First-principles data

formula & system & functional & remark & ¹⁷O quadrupole coupling constant (C_Q) [MHz] \\
\hline
melt-quenched amorphous InGaZnO4 (quench rate 270 K/ps) & O atom (bonded to 3 Ga; to 2 Ga without the defect; 2.74 Å from the defect) at an O vacancy holding one H (charge -1; as H on metal; the missing O was bonded to 1 In and 2 Ga; nearest metals Ga at 1.7 Å, Ga at 1.8 Å, In at 2.5 Å, Ga at 3.4 Å and Zn at 3.4 Å) & HSE06 on r²SCAN geometries & such values missed their lab check; a learned potential made the glass; metals trap two of the electrons, and in HSE06 such forms are almost never as stable as charge +1; includes a lasting rearrangement of the glass & 6.14 \\